Relaxed structures from a DFT study of a Si vacancy near the interface of Si4O5N2 on Si(001)

They can include metastable forms and reference structures, such as a clean host or a free molecule. Learned potentials proposed many of the starting structures, and made any amorphous part.

A periodic cell (H6N22O54Si153, charge -3, net moment 1 μB), relaxed in r2SCAN:
235
Lattice="11.5491 0 0 0 11.5491 0 -0.5436 -0.5228 28.8671" pbc="T T T"
O 10.924 7.269 0.162
O 0.433 11.309 0.302
O 3.326 11.281 0.34
Si 10.338 11.391 0.539
Si 9.321 3.807 0.593
O 5.173 5.995 0.605
Si 2.211 3.531 0.686
Si 4.592 7.505 0.669
Si 4.969 11.229 0.668
Si 5.204 3.259 0.853
Si 9.49 7.418 1.033
Si 2.298 7.547 1.055
Si 1.872 11.313 1.152
Si 9.598 1.757 1.843
O 5.61 8.055 1.811
Si 9.579 9.545 1.998
Si 5.493 5.207 2.064
Si 1.818 5.484 2.067
Si 5.516 1.434 2.161
Si 1.868 1.79 2.264
Si 9.405 5.478 2.256
Si 5.571 9.63 2.317
Si 1.847 9.386 2.417
Si 7.619 1.68 3.3
Si 7.646 9.603 3.434
Si 11.389 1.813 3.461
Si 3.681 5.522 3.546
Si 11.427 5.515 3.474
Si 7.415 5.558 3.455
Si 11.366 9.399 3.555
Si 3.731 1.685 3.672
Si 3.725 9.514 3.774
Si 7.519 3.603 4.787
Si 7.516 7.558 4.764
Si 11.392 11.385 4.829
Si 11.431 3.663 4.922
Si 11.397 7.449 4.876
Si 3.73 7.468 4.933
Si 7.604 11.431 4.866
Si 3.738 3.648 4.965
Si 3.683 11.399 5.091
Si 9.451 3.661 6.208
Si 9.436 7.486 6.185
Si 9.502 11.382 6.243
Si 5.674 3.64 6.284
Si 1.806 3.668 6.324
Si 1.778 7.488 6.266
Si 5.665 7.501 6.261
Si 1.702 11.349 6.289
Si 5.689 11.337 6.289
Si 1.739 1.706 7.621
Si 5.629 1.7 7.624
Si 9.461 1.746 7.608
Si 5.656 5.579 7.647
Si 9.473 5.591 7.593
Si 1.838 9.418 7.626
Si 9.47 9.418 7.58
Si 1.875 5.607 7.706
Si 5.566 9.403 7.66
Si 3.671 1.547 8.934
Si -0.115 9.431 8.925
Si -0.169 1.741 8.981
Si 7.535 1.74 8.981
Si -0.121 5.607 8.963
Si 7.581 5.6 8.995
Si 7.534 9.433 8.965
Si 3.683 9.085 9.092
Si 3.803 5.594 9.154
Si 3.655 3.479 10.198
Si -0.184 3.667 10.319
Si 7.45 3.662 10.322
Si 0.065 7.553 10.318
Si 3.68 11.156 10.259
Si -0.145 11.344 10.328
Si 7.529 11.358 10.342
Si 7.659 7.538 10.363
Si 1.764 3.628 11.648
Si 9.399 3.667 11.618
Si 5.472 3.808 11.628
Si 9.658 7.611 11.61
Si 5.56 -0.199 11.668
Si 9.472 -0.153 11.687
Si 4.215 6.107 11.694
Si 2.009 7.438 11.722
Si 1.803 11.313 11.689
Si 6.113 7.378 12.156
Si 9.416 5.654 12.844
Si 5.518 1.801 12.945
Si 1.729 1.713 13.047
Si 9.416 1.78 13.046
Si 1.579 5.541 13.041
Si 1.849 9.396 13.072
Si 9.495 9.501 13.079
Si 5.703 9.513 13.168
Si 7.341 6.063 13.793
Si 3.626 5.721 14.148
Si 7.424 1.839 14.334
Si 11.194 5.405 14.291
Si -0.212 1.703 14.43
Si 3.663 1.826 14.408
Si -0.108 9.422 14.393
Si 3.74 9.467 14.521
Si 7.614 9.722 14.559
Si 7.214 4.071 15.092
Si -0.134 7.365 15.509
Si 3.577 3.868 15.643
Si 7.529 7.622 15.573
Si -0.21 -0.235 15.813
Si 3.728 -0.086 15.79
Si 11.216 3.6 15.836
Si 3.708 7.473 15.813
Si 7.62 0.101 16.044
Si 8.98 3.952 16.613
Si 5.564 4.519 16.719
Si 9.474 7.129 16.741
Si 1.687 6.885 16.888
Si 5.759 6.854 16.902
Si 1.736 0.201 16.995
H 1.727 1.698 17.046
Si 1.684 4.387 17.009
Si 5.564 -0.009 17.274
N 9.248 5.469 17.383
Si 9.649 0.014 17.471
O 8.201 2.821 17.613
O 1.357 7.85 18.211
O 5.369 10.159 18.223
O 5.992 4.002 18.276
N 5.6 1.391 18.391
N 9.749 7.665 18.406
Si 6.851 2.647 18.512
O 1.982 3.741 18.522
O 6.25 7.005 18.489
O 9.443 10.287 18.477
O 10.181 1.174 18.558
Si 9.671 6.032 18.911
Si 1.826 -0.028 19.321
O 11.099 5.467 19.447
Si 9.364 8.969 19.404
Si 4.414 9.976 19.542
N 3.539 -0.073 19.617
O 3.399 8.703 19.559
Si 1.789 8.398 19.652
Si 4.513 1.36 19.754
N 1.03 1.518 19.934
Si 7.111 7.084 19.853
Si 10.856 1.357 20.032
O 7.416 2.331 20.004
Si 1.907 3.07 19.994
N 7.778 8.684 20.011
N 1.164 10.015 20.032
N 8.464 5.945 20.108
N 3.461 2.555 20.564
O 1.337 7.132 20.667
O 7.547 -0.283 20.789
Si 0.427 5.731 20.788
O 10.344 9.062 20.759
O 5.388 9.735 20.819
O 10.607 0.034 20.927
O 10.16 2.54 20.913
O 1.309 4.327 20.95
H 6.133 6.852 20.92
Si 6.996 9.765 21.058
Si 7.046 1.224 21.155
Si -0.114 10.217 21.162
N 5.37 1.209 21.298
Si 9.004 5.676 21.706
Si 3.884 1.63 22.048
N 10.74 5.892 22.018
H 2.916 0.531 22.078
O 8.62 4.19 22.224
Si 9.243 2.703 22.258
O 7.974 1.696 22.394
O 8.1 6.721 22.555
O 7.298 9.293 22.601
O 0.538 10.369 22.66
Si 7.229 7.838 23.317
O 5.644 7.435 23.377
O 3.97 2.039 23.633
O 10.126 2.452 23.583
H 1.273 4.757 23.709
Si 10.956 6.169 23.708
O 10.801 7.754 24.071
Si 1.007 10.892 24.148
H 7.072 4.4 24.329
N 0.854 5.46 24.304
O 3.237 8.089 24.342
O 2.513 -0.057 24.36
O 9.646 5.546 24.456
O 0.046 0.558 24.602
Si 4.717 7.512 24.703
Si 3.595 1.04 24.908
Si 10.481 1.669 24.95
N 7.836 7.761 24.922
N 0.886 9.488 25.121
N 7.114 4.957 25.171
Si 8.386 6.096 25.321
Si 10.913 8.755 25.35
O 4.915 0.255 25.427
O 4.61 6.023 25.38
O 9.797 9.916 25.448
Si 2.202 8.501 25.546
O 9.219 0.915 25.63
N 5.381 8.616 25.839
O 11.025 2.776 25.982
Si 1.351 5.539 25.963
N 7.28 10.55 26.045
O 3.043 1.958 26.119
Si 7.062 8.829 26.055
Si 5.742 5.138 26.182
O 1.813 7.07 26.205
Si 8.91 11.009 26.279
O 2.486 4.464 26.39
Si 5.928 -0.092 26.674
O 10.896 7.905 26.719
O 2.963 9.377 26.656
N 5.107 3.668 26.806
N 8.877 6.161 26.941
Si 3.412 3.281 27.03
N 0.008 5.244 27.001
Si 4.451 9.09 27.198
O 6.485 1.294 27.3
Si -0.383 3.603 27.364
O 6.309 6.031 27.423
Si 10.467 6.501 27.43
O 7.463 8.37 27.565
N 5.105 10.523 27.898
O 9.251 10.989 27.862
Si 6.084 2.744 27.958
Si 7.643 6.784 27.973
O 0.74 2.829 28.213
O 4.355 7.854 28.213
O 9.888 3.579 28.311
O 7.451 3.423 28.489
H 1.239 7.255 28.56
N 3.201 2.964 28.734

A periodic cell (H6N22O54Si153, charge -4), relaxed in r2SCAN:
235
Lattice="11.5491 0 0 0 11.5491 0 -0.5436 -0.5228 28.8671" pbc="T T T"
O 10.923 7.285 0.16
O 0.444 11.313 0.273
O 3.322 11.291 0.321
Si 10.352 11.403 0.547
Si 9.308 3.811 0.589
O 5.178 6.01 0.607
Si 2.221 3.548 0.691
Si 4.594 7.518 0.67
Si 4.964 11.241 0.665
Si 5.199 3.269 0.856
Si 9.494 7.439 1.044
Si 2.303 7.561 1.059
Si 1.872 11.328 1.142
Si 9.601 1.77 1.839
O 5.616 8.079 1.801
Si 9.599 9.571 2.015
Si 5.501 5.212 2.061
Si 1.82 5.495 2.062
Si 5.516 1.439 2.153
Si 1.866 1.809 2.247
Si 9.416 5.486 2.244
Si 5.585 9.652 2.312
Si 1.857 9.405 2.418
Si 7.617 1.697 3.277
Si 11.398 1.815 3.447
Si 7.425 5.578 3.439
Si 7.658 9.619 3.434
Si 3.685 5.536 3.536
Si 11.433 5.538 3.464
Si 11.39 9.427 3.578
Si 3.726 1.696 3.654
Si 3.739 9.532 3.771
Si 7.529 3.622 4.773
Si 7.548 7.574 4.763
Si 11.425 3.673 4.899
Si 3.74 7.484 4.93
Si 11.403 7.465 4.888
Si 11.444 11.416 4.868
Si 7.633 11.456 4.864
Si 3.737 3.659 4.951
Si 3.696 11.414 5.09
Si 9.457 3.668 6.203
Si 5.686 7.521 6.244
Si 9.453 7.494 6.204
Si 9.534 11.396 6.242
Si 1.796 3.657 6.298
Si 5.681 3.654 6.265
Si 1.792 7.501 6.267
Si 5.701 11.387 6.278
Si 1.757 11.379 6.359
Si 5.664 1.74 7.637
Si 9.511 1.755 7.604
Si 5.694 5.594 7.617
Si 9.471 5.588 7.596
Si 5.661 9.442 7.616
Si 9.497 9.438 7.565
Si 1.812 1.76 7.691
Si 1.818 5.595 7.661
Si 1.811 9.409 7.658
Si 7.586 1.722 8.963
Si -0.129 1.751 8.998
Si 3.763 1.761 9.04
Si -0.139 5.597 8.98
Si 3.773 5.594 9.029
Si 7.586 5.589 9.014
Si -0.139 9.437 8.972
Si 3.757 9.379 9.04
Si 7.584 9.448 8.963
Si 7.56 3.615 10.317
Si -0.101 3.664 10.345
Si 7.588 7.558 10.347
Si 3.711 11.341 10.347
Si -0.145 -0.187 10.358
Si 3.839 3.692 10.441
Si -0.107 7.54 10.351
Si 7.551 11.359 10.353
Si 3.85 7.461 10.504
Si 9.487 3.647 11.63
Si 1.795 -0.193 11.724
Si 5.607 -0.203 11.719
Si 9.474 -0.17 11.72
Si 1.832 3.666 11.699
Si 1.813 7.496 11.731
Si 9.509 7.553 11.682
Si 5.778 3.796 11.85
Si 5.831 7.446 11.933
Si 9.178 5.581 12.895
Si 5.593 1.746 13.031
Si 1.765 1.741 13.086
Si 9.43 1.762 13.072
Si 1.733 5.562 13.077
Si 1.823 9.437 13.104
Si 9.445 9.473 13.1
Si 5.678 9.487 13.171
Si 6.749 5.61 13.378
Si 11.168 5.445 14.202
Si 3.807 5.647 14.228
Si -0.192 1.71 14.44
Si 7.469 1.759 14.431
Si -0.15 9.409 14.412
Si 3.691 1.82 14.458
Si 3.728 9.42 14.543
Si 7.58 9.582 14.595
Si 7.153 3.998 15.118
Si 7.439 7.379 15.353
Si -0.185 7.346 15.521
Si 3.539 3.835 15.738
Si -0.206 -0.232 15.816
Si 3.728 -0.122 15.803
Si 11.21 3.638 15.787
Si 3.692 7.42 15.85
Si 7.623 -0.011 16.066
Si 8.96 3.932 16.586
Si 9.362 7.08 16.676
Si 5.534 4.476 16.776
Si 5.763 6.814 16.877
Si 1.649 6.871 16.898
Si 1.739 0.179 17.01
Si 1.637 4.374 17.03
H 1.739 1.676 17.069
Si 5.567 -0.046 17.287
N 9.23 5.431 17.376
Si 9.646 -0.01 17.472
O 8.201 2.795 17.602
O 1.32 7.836 18.23
O 5.364 10.135 18.248
O 5.999 3.982 18.337
N 5.598 1.367 18.391
N 9.675 7.649 18.353
Si 6.859 2.62 18.512
O 6.295 6.999 18.452
O 9.472 10.275 18.494
O 10.175 1.159 18.556
O 1.887 3.726 18.552
Si 9.66 6.026 18.885
Si 1.818 -0.049 19.336
O 11.095 5.49 19.44
Si 9.351 8.941 19.385
N 3.532 -0.089 19.63
O 3.388 8.684 19.572
Si 4.404 9.957 19.559
Si 4.504 1.349 19.748
Si 1.778 8.379 19.663
Si 7.116 7.072 19.833
Si 10.838 1.326 20.036
N 1.013 1.485 19.96
O 7.437 2.292 19.998
Si 1.872 3.048 20.013
N 7.771 8.676 20.016
N 1.16 9.996 20.046
N 8.467 5.938 20.102
N 3.441 2.542 20.56
O 1.339 7.113 20.685
O 10.347 9.015 20.738
O 7.536 -0.3 20.804
Si 0.414 5.721 20.791
O 5.377 9.719 20.84
O 10.576 -0.002 20.923
O 10.151 2.512 20.922
H 6.127 6.834 20.891
O 1.28 4.307 20.976
Si 6.988 9.748 21.065
Si 7.041 1.209 21.157
Si -0.132 10.188 21.158
N 5.364 1.214 21.293
Si 8.996 5.667 21.699
Si 3.875 1.623 22.042
N 10.728 5.885 22.02
H 2.919 0.516 22.079
O 8.613 4.179 22.219
Si 9.232 2.691 22.262
O 7.96 1.687 22.403
O 8.088 6.705 22.555
O 7.297 9.281 22.608
O 0.516 10.355 22.66
Si 7.224 7.825 23.318
O 5.637 7.428 23.377
O 3.959 2.037 23.627
O 10.112 2.451 23.591
H 1.274 4.774 23.702
Si 10.945 6.169 23.707
O 10.787 7.756 24.064
Si 0.997 10.887 24.141
H 7.072 4.398 24.334
N 0.845 5.465 24.302
O 3.231 8.087 24.34
O 2.504 -0.061 24.354
O 9.64 5.545 24.463
O 0.039 0.555 24.593
Si 4.712 7.513 24.703
Si 3.587 1.038 24.901
N 7.831 7.758 24.922
Si 10.479 1.669 24.954
N 0.879 9.484 25.117
N 7.11 4.961 25.172
Si 8.382 6.096 25.328
Si 10.905 8.755 25.345
O 4.909 0.254 25.418
O 4.607 6.027 25.384
O 9.792 9.917 25.448
Si 2.196 8.5 25.545
O 9.221 0.916 25.642
N 5.376 8.623 25.833
O 11.034 2.774 25.981
Si 1.344 5.539 25.962
N 7.277 10.554 26.04
O 3.038 1.959 26.11
Si 7.057 8.832 26.051
Si 5.74 5.142 26.186
O 1.81 7.07 26.205
Si 8.907 11.008 26.288
O 2.482 4.464 26.375
O 2.959 9.381 26.648
Si 5.924 -0.087 26.669
O 10.893 7.903 26.711
N 5.104 3.672 26.798
N 8.873 6.165 26.947
Si 3.409 3.284 27.022
N 0.001 5.246 27
Si 4.447 9.097 27.194
O 6.481 1.3 27.288
Si -0.383 3.602 27.367
O 6.309 6.04 27.421
Si 10.464 6.504 27.433
O 7.46 8.378 27.561
N 5.1 10.529 27.891
O 9.246 10.982 27.869
Si 6.079 2.747 27.957
Si 7.642 6.795 27.98
O 0.752 2.848 28.21
O 4.353 7.857 28.204
O 9.881 3.562 28.301
O 7.451 3.437 28.458
H 1.238 7.286 28.568
N 3.205 2.974 28.722

A periodic cell (H6N22O54Si153, charge -2), relaxed in r2SCAN:
235
Lattice="11.5491 0 0 0 11.5491 0 -0.5436 -0.5228 28.8671" pbc="T T T"
O 10.931 7.277 0.16
O 0.425 11.327 0.325
O 3.328 11.295 0.352
Si 10.329 11.395 0.54
Si 9.327 3.818 0.594
O 5.175 6.006 0.612
Si 2.213 3.542 0.677
Si 4.6 7.519 0.673
Si 4.973 11.235 0.655
Si 5.205 3.267 0.845
Si 9.498 7.431 1.024
Si 2.304 7.563 1.05
Si 1.873 11.327 1.157
O 5.607 8.061 1.833
Si 9.604 1.766 1.86
Si 9.595 9.554 2.011
Si 5.499 5.216 2.062
Si 1.827 5.5 2.061
Si 5.515 1.443 2.16
Si 1.872 1.806 2.264
Si 9.418 5.496 2.252
Si 5.575 9.643 2.314
Si 1.854 9.398 2.415
Si 7.616 1.693 3.306
Si 7.426 5.574 3.446
Si 7.651 9.624 3.436
Si 11.404 1.823 3.473
Si 3.687 5.533 3.545
Si 11.441 5.53 3.473
Si 11.388 9.424 3.571
Si 3.731 1.697 3.671
Si 3.731 9.532 3.772
Si 7.537 3.625 4.779
Si 7.538 7.576 4.75
Si 11.429 3.676 4.916
Si 3.743 7.483 4.921
Si 11.407 7.466 4.873
Si 11.437 11.407 4.862
Si 7.623 11.453 4.871
Si 3.744 3.66 4.961
Si 3.688 11.412 5.091
Si 9.459 3.673 6.211
Si 5.684 7.519 6.24
Si 9.45 7.497 6.187
Si 9.53 11.408 6.238
Si 5.687 3.647 6.269
Si 1.803 3.656 6.303
Si 1.793 7.496 6.257
Si 5.69 11.392 6.28
Si 1.755 11.385 6.36
Si 5.663 1.739 7.646
Si 9.506 1.759 7.611
Si 5.703 5.596 7.622
Si 9.46 5.598 7.6
Si 5.659 9.442 7.615
Si 9.494 9.444 7.561
Si 1.807 1.76 7.698
Si 1.82 5.598 7.663
Si 1.805 9.406 7.656
Si 7.583 1.729 8.973
Si -0.132 1.758 9.002
Si 3.759 1.766 9.043
Si -0.142 5.604 8.977
Si 3.777 5.592 9.025
Si 7.585 5.594 9.026
Si -0.143 9.443 8.964
Si 3.757 9.38 9.037
Si 7.582 9.451 8.959
Si 7.55 3.621 10.327
Si -0.107 3.671 10.343
Si -0.107 7.549 10.342
Si 3.708 11.344 10.34
Si -0.145 -0.185 10.353
Si 7.552 -0.187 10.351
Si 3.841 3.695 10.439
Si 7.582 7.564 10.35
Si 3.851 7.459 10.499
Si 9.484 3.645 11.628
Si 1.793 -0.192 11.722
Si 5.603 -0.195 11.714
Si 9.474 -0.171 11.717
Si 1.83 3.673 11.693
Si 1.811 7.501 11.727
Si 9.511 7.561 11.674
Si 5.774 3.819 11.868
Si 5.83 7.45 11.95
Si 9.205 5.585 12.883
Si 5.592 1.754 13.025
Si 1.764 1.746 13.079
Si 9.433 1.762 13.069
Si 1.73 5.566 13.071
Si 1.821 9.44 13.107
Si 9.449 9.475 13.1
Si 5.668 9.498 13.17
Si 6.814 5.656 13.414
Si 11.176 5.445 14.203
Si 3.798 5.663 14.218
Si -0.19 1.71 14.435
Si 7.471 1.755 14.421
Si -0.151 9.411 14.413
Si 3.689 1.822 14.45
Si 3.724 9.426 14.546
Si 7.576 9.588 14.583
Si 7.167 3.993 15.113
Si 7.429 7.378 15.338
Si -0.182 7.346 15.518
Si 3.538 3.844 15.721
Si -0.202 -0.229 15.813
Si 3.724 -0.114 15.802
Si 11.214 3.636 15.786
Si 3.684 7.424 15.849
Si 7.618 -0.008 16.066
Si 8.964 3.921 16.591
Si 9.365 7.068 16.67
Si 5.537 4.472 16.763
Si 5.755 6.811 16.872
Si 1.646 6.873 16.905
Si 1.738 0.181 17.012
H 1.735 1.679 17.049
Si 1.642 4.372 17.031
Si 5.561 -0.042 17.291
N 9.231 5.424 17.369
Si 9.646 -0.01 17.471
O 8.198 2.784 17.594
O 1.312 7.839 18.227
O 5.358 10.133 18.236
O 6.002 3.981 18.317
N 9.66 7.648 18.337
N 5.596 1.368 18.389
O 6.309 7.002 18.431
O 10.177 1.158 18.547
Si 6.857 2.618 18.513
O 1.893 3.719 18.543
O 9.465 10.27 18.478
Si 9.656 6.025 18.881
Si 1.818 -0.048 19.341
O 11.095 5.498 19.43
Si 9.345 8.94 19.377
N 3.532 -0.089 19.624
O 3.388 8.682 19.558
Si 4.402 9.955 19.554
Si 1.778 8.38 19.662
Si 4.503 1.349 19.751
Si 7.114 7.073 19.826
Si 10.837 1.325 20.032
N 1.012 1.484 19.954
O 7.433 2.295 19.998
Si 1.872 3.047 20.011
N 7.768 8.676 20.01
N 1.162 9.997 20.045
N 8.465 5.938 20.097
N 3.44 2.542 20.559
O 1.34 7.114 20.681
O 10.348 9.011 20.723
O 7.534 -0.3 20.799
Si 0.414 5.723 20.785
O 5.376 9.717 20.832
O 10.574 -0.006 20.914
O 10.149 2.511 20.915
H 6.117 6.832 20.875
O 1.278 4.308 20.965
Si 6.986 9.749 21.061
Si 7.04 1.209 21.158
Si -0.135 10.185 21.153
N 5.362 1.213 21.294
Si 8.996 5.665 21.694
Si 3.875 1.626 22.044
N 10.729 5.885 22.016
H 2.916 0.519 22.082
O 8.614 4.178 22.217
Si 9.231 2.69 22.256
O 7.962 1.685 22.402
O 8.088 6.699 22.556
O 7.295 9.279 22.605
O 0.509 10.351 22.659
Si 7.224 7.823 23.312
O 5.638 7.422 23.38
O 3.957 2.038 23.632
O 10.114 2.45 23.587
H 1.307 4.803 23.687
Si 10.947 6.164 23.701
O 10.786 7.75 24.068
Si 0.996 10.883 24.136
H 7.067 4.399 24.334
N 0.849 5.461 24.303
O 3.232 8.087 24.347
O 2.502 -0.064 24.36
O 9.648 5.538 24.467
O 0.037 0.549 24.598
Si 4.712 7.51 24.702
Si 3.584 1.036 24.9
Si 10.478 1.665 24.945
N 7.831 7.753 24.922
N 0.881 9.482 25.12
N 7.113 4.953 25.178
Si 8.386 6.093 25.32
Si 10.908 8.751 25.343
O 4.909 0.255 25.424
O 4.608 6.026 25.393
Si 2.196 8.498 25.549
O 9.792 9.911 25.459
O 9.219 0.917 25.644
N 5.379 8.618 25.837
O 11.028 2.766 25.983
Si 1.349 5.539 25.957
Si 7.061 8.828 26.047
N 7.278 10.551 26.046
O 3.045 1.952 26.124
Si 5.742 5.142 26.185
O 1.815 7.067 26.216
Si 8.907 11.009 26.28
O 2.482 4.462 26.392
Si 5.927 -0.088 26.663
O 10.897 7.902 26.716
O 2.957 9.372 26.666
N 5.108 3.671 26.811
N 8.876 6.159 26.946
Si 3.411 3.28 27.02
N 0.008 5.242 27.002
Si 4.451 9.094 27.191
O 6.484 1.295 27.304
Si -0.384 3.601 27.355
O 6.308 6.027 27.435
Si 10.468 6.501 27.424
O 7.461 8.375 27.563
N 5.102 10.531 27.895
O 9.24 10.99 27.872
Si 6.086 2.745 27.952
Si 7.642 6.791 27.967
O 0.732 2.829 28.221
O 4.373 7.872 28.229
O 9.89 3.575 28.314
O 7.446 3.416 28.513
H 1.24 7.271 28.558
N 3.201 2.971 28.735

A periodic cell (H6N22O54Si153, charge +2), relaxed in HSE06:
235
Lattice="11.5491 0 0 0 11.5491 0 -0.5436 -0.5228 28.8671" pbc="T T T"
O 10.919 7.267 0.163
O 0.396 11.335 0.331
O 3.307 11.307 0.351
Si 10.305 11.405 0.513
Si 9.306 3.819 0.577
O 5.157 6.017 0.614
Si 4.948 11.235 0.62
Si 2.2 3.549 0.653
Si 4.58 7.526 0.672
Si 5.183 3.273 0.82
Si 9.477 7.43 0.99
Si 2.279 7.569 1.028
Si 1.849 11.335 1.133
Si 9.578 1.769 1.844
O 5.542 8.054 1.879
Si 5.472 5.218 2.042
Si 1.802 5.508 2.033
Si 9.562 9.559 1.964
Si 5.487 1.444 2.133
Si 1.85 1.814 2.239
Si 9.387 5.503 2.231
Si 5.537 9.651 2.29
Si 1.822 9.403 2.387
Si 7.581 1.695 3.272
Si 11.381 1.828 3.439
Si 11.412 5.543 3.431
Si 7.395 5.585 3.418
Si 7.624 9.635 3.385
Si 3.653 5.547 3.509
Si 11.344 9.437 3.519
Si 3.708 1.7 3.634
Si 3.692 9.556 3.742
Si 7.508 3.631 4.732
Si 7.509 7.595 4.696
Si 11.359 7.484 4.812
Si 11.388 11.41 4.812
Si 7.584 11.453 4.829
Si 3.706 3.669 4.91
Si 11.379 3.69 4.865
Si 3.705 7.499 4.867
Si 3.648 11.428 5.065
Si 9.411 7.522 6.132
Si 1.761 3.635 6.23
Si 5.642 3.628 6.209
Si 9.416 3.684 6.166
Si 1.747 7.526 6.175
Si 5.646 7.546 6.169
Si 5.652 11.388 6.241
Si 9.485 11.432 6.191
Si 1.703 11.383 6.299
Si 5.69 5.622 7.529
Si 9.414 5.62 7.528
Si 9.459 9.47 7.495
Si 5.635 1.736 7.602
Si 1.721 1.75 7.628
Si 9.456 1.779 7.569
Si 1.696 5.625 7.551
Si 1.76 9.401 7.61
Si 5.628 9.427 7.59
Si 3.687 5.369 8.728
Si 3.682 1.692 8.904
Si 7.545 1.747 8.945
Si 11.334 5.608 8.927
Si 7.565 9.502 8.903
Si 11.361 9.5 8.897
Si 11.358 1.77 8.962
Si 7.544 5.614 8.957
Si 3.704 9.413 8.975
Si -0.175 7.59 10.225
Si 7.543 7.588 10.245
Si -0.177 -0.161 10.319
Si 7.531 -0.162 10.327
Si 3.676 3.625 10.294
Si -0.189 3.685 10.295
Si 7.526 3.67 10.272
Si 3.671 11.334 10.334
Si 9.43 3.645 11.621
Si 1.746 3.653 11.636
Si 5.608 3.673 11.621
Si 9.47 7.623 11.647
Si 1.755 -0.15 11.693
Si 5.582 -0.141 11.676
Si 9.457 -0.141 11.688
Si 1.608 7.592 11.745
Si 5.659 7.699 11.653
Si 9.466 5.624 12.825
Si 5.448 5.695 12.8
Si 5.559 1.772 13.033
Si 1.771 5.588 12.951
Si 1.741 1.767 13.073
Si 9.438 1.772 13.061
Si 1.823 9.505 13.097
Si 9.448 9.513 13.078
Si 5.611 9.557 13.133
Si 7.48 5.853 13.989
Si -0.232 5.475 14.24
Si 3.675 5.696 14.328
Si -0.192 1.723 14.442
Si 3.668 1.826 14.442
Si 7.478 1.758 14.385
Si -0.163 9.428 14.411
Si 7.567 9.655 14.533
Si 3.715 9.472 14.551
Si 7.293 3.917 15.242
Si -0.131 7.379 15.535
Si 7.513 7.571 15.582
Si 3.595 3.822 15.747
Si -0.186 -0.214 15.812
Si 3.723 -0.08 15.824
Si -0.274 3.638 15.818
Si 3.729 7.488 15.888
Si 7.614 0.025 16.064
Si 9.044 3.898 16.716
Si 5.607 4.472 16.788
Si 9.471 7.091 16.775
Si 1.676 6.891 16.939
Si 1.739 0.201 17.033
H 1.72 1.701 16.992
Si 5.779 6.818 16.958
Si 1.688 4.387 17.07
Si 5.564 -0.021 17.319
N 9.281 5.444 17.408
Si 9.674 -0.019 17.487
O 8.264 2.769 17.692
O 1.376 7.863 18.223
O 5.353 10.131 18.2
O 6.038 3.965 18.314
N 5.626 1.371 18.405
N 9.745 7.651 18.397
O 9.453 10.242 18.436
O 10.231 1.136 18.531
O 1.967 3.711 18.535
O 6.299 6.99 18.497
Si 6.89 2.606 18.576
Si 9.692 6.027 18.951
Si 1.842 -0.035 19.373
O 11.129 5.479 19.45
Si 9.374 8.954 19.418
O 3.416 8.686 19.547
N 3.558 -0.083 19.596
Si 4.424 9.96 19.552
Si 1.812 8.39 19.688
Si 4.529 1.345 19.785
N 1.04 1.5 19.94
Si 7.138 7.077 19.894
Si 10.865 1.331 20.041
Si 1.914 3.053 20.028
N 7.793 8.681 20.016
N 1.191 10.005 20.048
O 7.424 2.303 20.058
N 8.483 5.941 20.125
N 3.473 2.538 20.565
O 1.358 7.118 20.667
O 10.378 9.038 20.734
O 7.553 -0.296 20.814
Si 0.44 5.724 20.814
O 5.407 9.724 20.805
O 10.609 -0.006 20.895
O 10.15 2.501 20.903
H 6.126 6.846 20.926
O 1.316 4.315 20.951
Si 7.008 9.754 21.081
Si 7.051 1.199 21.213
Si -0.099 10.199 21.179
N 5.371 1.192 21.316
Si 9.015 5.661 21.737
N 10.75 5.894 22.026
H 2.919 0.521 22.073
Si 3.886 1.622 22.07
O 8.639 4.167 22.213
Si 9.254 2.681 22.269
O 7.984 1.68 22.434
O 8.084 6.705 22.549
O 7.3 9.271 22.607
O 0.539 10.369 22.665
Si 7.216 7.818 23.323
O 5.633 7.428 23.372
O 3.963 2.04 23.641
O 10.158 2.436 23.573
H 1.251 4.732 23.73
Si 10.957 6.17 23.722
O 10.797 7.747 24.091
Si 1.007 10.886 24.16
H 7.074 4.373 24.346
N 0.849 5.455 24.31
O 3.229 8.08 24.349
O 2.509 -0.056 24.356
O 9.634 5.542 24.44
O 0.044 0.542 24.619
Si 4.707 7.505 24.697
Si 3.586 1.035 24.908
Si 10.481 1.655 24.947
N 7.824 7.747 24.923
N 0.885 9.481 25.127
N 7.113 4.947 25.175
Si 8.381 6.088 25.311
O 4.908 0.255 25.422
O 4.61 6.022 25.383
Si 10.913 8.752 25.362
Si 2.196 8.488 25.549
O 9.79 9.902 25.474
O 9.21 0.909 25.616
N 5.375 8.61 25.837
O 11.002 2.764 25.989
Si 1.344 5.537 25.961
Si 7.056 8.826 26.045
N 7.271 10.546 26.043
O 3.047 1.951 26.127
Si 5.741 5.141 26.172
O 1.805 7.062 26.218
Si 8.898 11.01 26.263
O 2.473 4.461 26.395
Si 5.923 -0.09 26.654
O 10.9 7.906 26.735
O 2.953 9.35 26.675
N 5.102 3.673 26.807
N 8.876 6.158 26.936
Si 3.407 3.285 27.005
N 0.001 5.239 27.009
Si 4.45 9.089 27.183
O 6.471 1.288 27.309
Si -0.404 3.603 27.35
O 6.303 6.018 27.431
Si 10.465 6.501 27.421
O 7.454 8.372 27.56
Si 6.073 2.741 27.93
Si 7.634 6.789 27.936
N 5.091 10.531 27.888
O 9.219 11.018 27.862
O 0.701 2.828 28.229
O 9.876 3.578 28.321
O 4.387 7.9 28.262
O 7.419 3.405 28.529
H 1.211 7.28 28.542
N 3.185 2.982 28.727
